## ZnPuCl6 (P-31m)
r²SCAN+rVV10 results
E_hull: 79 meV per atom
cohesive energy (E_coh): 3.46 eV atom⁻¹
ρ: 4.01 g/cc
formation energy with SOC: -1.815 eV atom⁻¹

## orthorhombic Mn₃PdP₂ (Pmc2₁, orthorhombic)
r2SCAN results
elastic tensor component C11: 158 GPa
elastic tensor component C12: 74.5 GPa
elastic tensor component C13: 53.4 GPa
elastic tensor component C22: 180 GPa
elastic tensor component C23: 56.2 GPa
elastic tensor component C33: 158 GPa

## orthorhombic CaBi₂TeO₈ (Cmmm, orthorhombic)
r2SCAN results
mean Bader basin volume V_Bader of Ca: 12.0 Å³
mean Bader basin volume V_Bader of Bi: 15.6 Å³
mean Bader basin volume V_Bader of Te: 8.9 Å³
mean Bader basin volume V_Bader of O: 14.8 Å³

## cubic Sr₂AuScO₆ (Fm3̄m, cubic)
r2SCAN results
Pugh's ratio B/G: 1.76
longitudinal sound velocity: 6.50 km/s
transverse sound velocity: 3.69 km/s
average sound velocity: 4.11 km/s
Debye temperature TD: 521 K
glass limit of κ_lat: 1.4 W m-1 K-1

## tetragonal TiPd₄Zn₂Sn (P4/mmm, tetragonal)
r2SCAN results
remark: metallic, and in good metals electrons carry most of the heat
Pugh's ratio B/G: 5.66
longitudinal sound velocity: 4.41 km/s
transverse sound velocity: 1.67 km/s
average sound velocity: 1.89 km/s
Debye temperature TD: 227 K
glass limit of κ_lat: 0.70 W m-1 K-1

## orthorhombic Y₂Pt₂Si₃ (Cmcm, orthorhombic)
r2SCAN results
volume-normalized absorption cross section of a small nanosphere in water (400–700 nm): 13 μm²/μm³
volume-normalized absorption cross section of a small nanosphere in water (700–1350 nm): 4.8 μm²/μm³

## orthorhombic Ba₅AlRh₂O₁₁ (Pnma, orthorhombic)
r2SCAN results
magnetic moment: 0.2 μB per atom

## LiTiTe2 (P-3m1)
r2SCAN results
density of states at the Fermi level: 0.30 per eV per atom

## orthorhombic HgZnS₂ (Pmc2₁, orthorhombic)
r2SCAN results
energy offset between the first and second valence bands: 0.04 eV

## monoclinic C₅H₉N₉ (P2₁/m, monoclinic)
r²SCAN+rVV10 shifted to the HSE06 gap results
principal refractive index at 589 nm (24° from a): 1.52
refractive index n along [010] at λ = 589 nm: 1.87
principal refractive index at 589 nm (axis inclined 28° to c): 1.88

## cubic Co₇Pd (Fm3̄m, cubic)
r2SCAN results
450 nm reflectance: 63 %
550 nm reflectance: 59 %
633 nm reflectance: 62 %
650 nm reflectance: 63 %

## tetragonal Rh₅Zn₂GeB₂ (P4/mbm, tetragonal)
r2SCAN results
plasma energy: 2.81 eV
r.m.s. Fermi speed: 4.07 ×10⁵ m/s
λ × ρ0: 29.6 ×10⁻¹⁶ Ω m²
minimum plasma frequency: 2.42 eV
largest principal plasma frequency: 3.47 eV
resistivity × MFP along the best axis: 21.8 ×10⁻¹⁶ Ω m²

## cubic Fr₂YCuCl₆ (Fm3̄m, cubic)
HSE06 results
theoretical E_gap: 4.5 eV

## monoclinic AgCdPuO₅ (C2/c, monoclinic)
r²SCAN+U results
E_hull: 186 meV per atom
ρ: 7.00 g/cc

## orthorhombic V₂O₂BrCl (Pmm2, orthorhombic)
r²SCAN+U+rVV10 results
effective hole mass parallel to b: 1.9 m_0
hole effective mass along a: 3.4 m_0

## triclinic C₁₈H₁₃Cl₂N₃OS (P1̄, triclinic)
r²SCAN+rVV10 results
theoretical direct band gap: 2.92 eV